Calculated properties

We ran DFT (r2SCAN) on AsGeRh₂Sr (No. 107) and found that its field gradient Vzz (Sr) is -3.19 ×10²¹ V/m², its field gradient's asymmetry (Sr) is 0.00, its quadrupole coupling size (Sr) is 23.5 MHz, its highest NQR line (Sr) is 3.92 MHz, its field gradient Vzz (Rh) is -1.69 ×10²¹ V/m² and its field gradient's asymmetry (Rh) is 0.24.